Q: What does r2SCAN+rVV10 give for CsRb₂ThI₈ (P2/m, monoclinic)?
A: The volume is 44.9 Å³ per atom.

Task: estimate the r2SCAN+rVV10 result for PbS₃ (P2₁/m, monoclinic).
Answer: electron mass (at 4° from c) 0.17 m_e, electron mass (along b) 0.24 m_e and electron mass (at 4° from the normal to the bc plane) 0.91 m_e

Q: What does DFT (r2SCAN) give for PtIrO₄ (P2/m, monoclinic)?
A: The shear modulus is 96.7 GPa, the Young's modulus is 256 GPa, the Poisson ratio is 0.32, the density is 11.6 g/cm³, the hydrostatic bulk modulus is 238 GPa and the universal anisotropy index is 2.6.

Q: What does DFT (r2SCAN) give for CaZnP2O7 (P21/c)?
A: The volume is 12.0 Å³ per atom.